At the DFT-r2SCAN level, Mn2 Ni4 Pd1 Pt1 (Pmmm) shows a DOS within ~0.2 eV of E<sub>F</sub> of 0.532 states/eV per atom, a spin polarization around the Fermi energy of -27.84 % and a largest local magnetic moment (spin contribution) of 3.845 μ_B.
According to DFT-PBEsol, Co2Pt2NiAl (C2/m) (+3% uniaxial strain along [001]) has a DOS within ~0.2 eV of E<sub>F</sub> of 1.105 states/eV per atom, a spin polarization around the Fermi energy of -58.94 %, a largest local magnetic moment (spin contribution) of 1.557 μ_B, a strain energy of 7.865 meV/atom and an axial stress under uniaxial loading (tensile positive) of 6.488 GPa.
According to AM05, Mg2ZrMoN4 (P2/m) has a DOS within ~0.2 eV of E<sub>F</sub> of 0.409 states/eV per atom.
At the DFT-r2SCAN level, La4Ag2PbGa (R-3m) (+1.2% uniaxial strain along [11-20]) shows a DOS within ~0.2 eV of E<sub>F</sub> of 0.984 states/eV per atom, a strain energy of 0.489 meV/atom and an axial stress under uniaxial loading (tensile positive) of 0.477 GPa.
At the r²SCAN+rVV10 level, Mn1 Se4 Si1 (C2/m) shows a DOS within ~0.2 eV of E<sub>F</sub> of 0.129 states/eV per atom, a spin polarization around the Fermi energy of 22.70 %, an arithmetic mean of the Voigt and Reuss shear moduli of 21.94 GPa, an E<sub>VRH</sub> of 54.68 GPa, a largest local magnetic moment (spin contribution) of 3.252 μ_B and a polycrystalline Poisson's ratio ν (Hill average) of 0.246.
At the DFT-r2SCAN level, C4 Cr4 Sc1 (I4/m) shows a DOS within ~0.2 eV of E<sub>F</sub> of 0.745 states/eV per atom.
At the DFT-r2SCAN level, Al1 In4 N3 Sb2 (Cm) shows a DOS within ~0.2 eV of E<sub>F</sub> of 0.137 states/eV per atom.
According to DFT (LDA), Mg4IrPtAl2 (P-6m2) (-2% biaxial strain in the (0001) plane) (remark: doubtful) has a DOS within ~0.2 eV of E<sub>F</sub> of 0.368 states/eV per atom.
According to DFT-HSE06, Fe1 Sb2 Ta6 (P-62m) has a DOS within ~0.2 eV of E<sub>F</sub> of 0.432 states/eV per atom, an arithmetic mean of the Voigt and Reuss shear moduli of 79.07 GPa, an E<sub>VRH</sub> of 209.9 GPa, a single-crystal elastic constant C11 of 329.7 GPa, a single-crystal elastic constant C12 of 162.0 GPa and a single-crystal elastic constant C13 of 143.4 GPa.
At the DFT (LDA) level, Al1 W5 (C2/m) shows a DOS within ~0.2 eV of E<sub>F</sub> of 0.508 states/eV per atom.
At the DFT-PBEsol level, MnRu3 (Pmmn) (-2.4% biaxial strain in the (001) plane) shows a DOS within ~0.2 eV of E<sub>F</sub> of 0.867 states/eV per atom, a strain energy of 33.08 meV/atom and a direction-averaged in-plane stress σ<sub>ip</sub> (positive for tension) of -18.18 GPa.
According to DFT-r2SCAN, NbV4Rh5 (P4/mmm) has a DOS within ~0.2 eV of E<sub>F</sub> of 1.030 states/eV per atom.